Simulation summary

Ni3CoF8 in C222 by hybrid DFT (HSE06) => computed bandgap energy 5.0 eV